First-principles data

Compound; Space group; Case; Functional; Remark; Highest zone-center phonon frequency [cm-1]
half-Heusler HfRhAs; -; -; PBEsol; without LO-TO splitting; 215
Ti2Pt; I4/mmm; -; PET-OMAD-S (machine-learned potential); without LO-TO splitting; 327
WO3; P4/nmm; -; optB88-vdW; without LO-TO splitting; 1001
ZrFe2Si2; I4/mmm, #139; on the lattice of GdFe2Si2; SevenNet-l3i5 (machine-learned potential); without LO-TO splitting; 372